Simulation summary

breaking by water, helped by NH3, of the Si-Si bond of an edge Si(OH)2-Si on a ten-atom silicon cage capped with H (a (100)-face cluster model of silicon), in aqueous solution, associative pathway, 3 additional explicit waters, etchant concentration 1 mol/L / ωB97M-V/SMD//B3LYP-D4 (remark: this method missed its lab check; the change with temperature is unreliable) / Δ‡G at 80 °C (greatest increase from the reactants or any preceding local minimum): 59.1 kJ mol⁻¹ / per-bond log10 TST rate (rate in s⁻¹) for 1 M etchant at T = 80 °C: 4.1
t-ZrO2:Eu (P42/nmc) with 6.25% Eu on the cation sublattice and 1.56% charge-compensating V_O on the O sublattice, zero external stress, random alloy modelled by one Zr30Eu2O63 SQS / r²SCAN+rVV10 / cell volume normalised by the number of cation sites: 33.85 Å3
amorphous SiO2 with 4.1 Si-CH3 per nm², C atom (in a molecule with no bond to the surface; bonded to 3 H and O) of intact adsorbed Hf(MeCp)2Me(OMe), coverage 0.69 per nm² / r²SCAN ΔSCF on r²SCAN+rVV10 geometries (remark: not checked against measurements; one small patch, and a learned potential made the glass) / core-level C 1s binding-energy shift (relative to C bonded to 3 H and O in gaseous Hf(MeCp)2Me(OMe)): -1.27 eV / initial-state part of the C 1s shift (relative to C bonded to 3 H and O in gaseous Hf(MeCp)2Me(OMe)): -0.38 eV / final-state (screening) part of the C 1s shift (relative to C bonded to 3 H and O in gaseous Hf(MeCp)2Me(OMe)): -0.89 eV
wurtzite AlN, V_N-B_Al associate, charge +2, spin 1/2, about Cs symmetry, nucleus: Al with 3 N at 1.82 to 1.83 Å, 3.45 Å from the atom with the most spin / PBEsol on HSE06 geometries / aluminum-27 nuclear quadrupole coupling eQV_zz/h: 26.5 MHz / spin density integrated over the atom's Voronoi cell: 0.134 electrons
amorphous InGaZnO4 (cooled at 3 K/ps), O atom (neighbours Ga at 1.85 Å (which has 4 O), Ga at 1.90 Å (3 O), In at 2.16 Å (5 O); 2.93 Å from the defect) at an O vacancy (charge 0; the missing O was bonded to 1 In, 1 Ga and 1 Zn; nearest metals Ga at 1.6 Å, Zn at 1.6 Å, In at 1.9 Å, Ga at 3.5 Å and Ga at 3.6 Å), 1 eV broadening, energy scale calibrated to ZnO's measured peak / LAK with a full core hole on r²SCAN geometries (remark: not checked against measurements; a learned potential made the glass) / O K-edge XAS peak cross-section (1st of 3 peaks): 1.17 Mb / O K-edge XANES peak height (absolute cross section, 2nd of 3 peaks): 0.84 Mb / O K-edge absorption cross section at the 3rd of 3 peaks: 0.52 Mb
homogeneous gas reaction in which RhCl3 and SiH(CH3)3 swap ligands to yield RhHCl2 and SiCl(CH3)3 / ωB97X-D3(BJ) (remark: a ground state's spin is unsure) / Rh–Cl bond distance (reacting bond, first reactant): 2.16 Å / BO_Mayer(Rh–Cl) of the reacting bond in reactant 1: 1.09 / Hirshfeld charge of Rh in the first reactant: 0.47 e
HCOO adsorbate on Ir(211) predosed with 1.6 hfac per square nanometre, 1.82 nm² cell, hfac: hexafluoroacetylacetonate / rev-vdW-DF2 / q_ads (Bader): -0.46 e / Δφ on adsorption: -0.25 eV / highest harmonic vibrational frequency of the adsorbate: 2999 cm^-1
(2×1) reconstruction of clean Si(001), band of the bend of SiH bonded to two Cl and Ge (the higher in wavenumber of 2 such; one mode per cell) at the reacting site after the step SiH2Cl2(g) → SiHCl2* + H* (at the two atoms of one dimer (bare Si and bare Ge)), lateral cell size 2.4 nm² / DFT (PBEsol) (remark: not checked against measurements; the product may have lower forms) / IR intensity per cell with the field normal to the surface: 0.9 km/mol
a-C:H network whose H atomic fraction is 36% (represented by C96H54), reaction C=C + HCl → C(Cl)-CH of one molecule with one C=C bond, typical site: r(C=C) = 1.32 Å, attacked C bonded to 3 C, other C bonded to 3 C at 116° and 126° from the double bond / r²SCAN+rVV10 (remark: this method missed its lab check on reaction energies; the glass is a bond-switching model) / Gibbs energy of reaction ΔrG (25 °C, all partial pressures 1 bar): 2.26 eV / Gibbs energy of reaction ΔrG (400 °C, all partial pressures 1 bar): 2.90 eV / Gibbs energy of reaction ΔrG (900 °C, all partial pressures 1 bar): 3.73 eV
the transition state in the aqueous cleavage of the Hf-O bond of Hf(OH)3-OHf(OH)3 (a cluster model of HfO2) by acid hydrolysis with H3O⁺, 6 further explicit waters, etchant at 1 mol/L, hydrolysis; at this point: Hf-O breaks / ωB97M-V/SMD//B3LYP-D4 / WBI of the Hf–O bond to the leaving group: 0.09 / IAO charge on the central Hf atom: 1.75 e / IAO-derived partial atomic charge on the O being displaced: -0.83 e
θ-Al2O3 [C2/m], N on O's site next to N on O's site, in its lowest form at each charge / DFT (r2SCAN) (remark: not checked against measurements) / defect relaxation volume for q = 0: 3.8 Å3 / slope of the defect formation energy versus biaxial strain in the (001) plane (tensile positive) for charge state 0: -239 meV/% / formation energy change per unit tensile strain under [100] uniaxial stress, defect charge 0: -120 meV/%
amorphous phase of In-Ga-Zn-O with 5:1:3 cation stoichiometry, O atom (bonded to 1 In and 3 Zn; 3.72 Å from the defect) at interstitial H (charge +1; as a hydroxyl; nearest metals Zn at 2.4 Å, Ga at 2.4 Å, In at 2.4 Å, In at 2.5 Å and Zn at 2.6 Å) / DFT (r2SCAN) (remark: not checked against measurements; a learned potential made the glass; without the cell's charged background, about 0.2 eV higher per unit of positive charge; with the core hole its sign may differ) / initial-state oxygen 1s core-electron binding energy minus its mean value in the film without defects: 0.29 eV / initial-state O 1s core-level binding energy shift relative to the same atom in the defect-free structure: 0.32 eV